DFT results

## amorphous Si3N4 with 4.3 NH2 and 4.3 NH per nm², reaction [C7H5O2]* + Ru(EtCp)2 → EtCp* + [C7H5O2]Ru(EtCp) (Ru(EtCp)2 = bis(ethylcyclopentadienyl)ruthenium) at a full inhibitor layer of benzoic acid (bound by PhCOOH + NH2* → C7H5O2* + NH3; 4.3 per nm²), 1.16 nm² cell, gas at 10 Pa
transition-state theory on optB88-vdW//r2SCAN+rVV10 results
remark: not checked against measurements; from a constrained structure, not a true saddle; its edge-sharing tetrahedra may be unusually reactive; one patch of a glass that a learned potential made; the final products' energy is unknown; the slab has a lower form; with estimated vibrations
lg(r_net / s⁻¹) per site, competing pathways excluded, T = 150 °C: -121.2
lg(r_net / s⁻¹) per site, competing pathways excluded, T = 250 °C: -98.3
lg(r_net / s⁻¹) per site, competing pathways excluded, T = 350 °C: -82.7

## clean ruthenium (0001) surface, reaction TiCl4 → TiCl3* + Cl* at a full inhibitor layer of aniline (bound by aniline → C6H6N* + ½ H2; 1.9 per nm²), 1.57 nm² cell, gas at 10 Pa
transition-state theory on r2SCAN+rVV10 results
remark: not checked against measurements; the product can fall back, so it assumes a further step that takes 1 s; with estimated vibrations
lg(r_net / s⁻¹) per site, competing pathways excluded, T = 150 °C: 1.8
lg(r_net / s⁻¹) per site, competing pathways excluded, T = 250 °C: 1.6
lg(r_net / s⁻¹) per site, competing pathways excluded, T = 350 °C: 1.5

## hydroxylated m-ZrO2(-111), bridging OH coverage 4.5 nm⁻², reaction O-H* + Hf(NMe2)4 → O-Hf(NMe2)3* + HNMe2 (Hf(NMe2)4 = tetrakis(dimethylamido)hafnium) at a full inhibitor layer of trimethoxy(propyl)silane (bound by Si(nPr)(OMe)3 + H* → SiC5H13O2* + CH4O; 2.3 per nm²), 1.33 nm² cell, gas at 10 Pa
transition-state theory on optB88-vdW//r2SCAN+rVV10 results
remark: not checked against measurements; from a constrained structure, not a true saddle; the final products' energy is unknown; with estimated vibrations
lg(r_net / s⁻¹) per site, competing pathways excluded, T = 150 °C: -45.7
lg(r_net / s⁻¹) per site, competing pathways excluded, T = 250 °C: -38.6
lg(r_net / s⁻¹) per site, competing pathways excluded, T = 350 °C: -33.7

## bare Mo(110), reaction [C4H9S]* + InMe3 → Me* + [C4H9S]InMe2* (InMe3 = trimethylindium) at a full inhibitor layer of butanethiol (bound by BuSH → C4H9S* + ½ H2; 5.9 per nm²), less one molecule per cell,, 1.54 nm² cell, gas at 10 Pa
transition-state theory on rev-vdW-DF2//r2SCAN+rVV10 results
remark: not checked against measurements; from a constrained structure, not a true saddle; other bonds change too; the product can fall back, so it assumes a further step that takes 1 s; the separated products may be too high; with estimated vibrations
lg(r_net / s⁻¹) per site, competing pathways excluded, T = 150 °C: -7.0
lg(r_net / s⁻¹) per site, competing pathways excluded, T = 250 °C: -8.5
lg(r_net / s⁻¹) per site, competing pathways excluded, T = 350 °C: -9.5